DFT results

| Compound | Case | Functional | Lowest Wiberg bond order from Zr to the ligand's carboxyl O | Highest Wiberg bond order from Zr to the ligand's carboxyl O | Wiberg bond order from Zr to hydroxide | Lowest Wiberg bond order from Zr to water | Highest Wiberg bond order from Zr to water |
|---|---|---|---|---|---|---|---|
| [Zr(C4H4O4)(OH)2(H2O)2] in water | distorted octahedral, singlet, ligand bound by 2 carboxyl O; ligand, in any protonation state: succinate | ωB97M-V/SMD//B3LYP-D4 with no outer waters | 0.51 | 0.59 | 0.94 | 0.28 | 0.33 |